Simulation summary

[r2SCAN+rVV10] MgSc2S4 (P2/m, no. 10): E_f = -2.04 eV atom⁻¹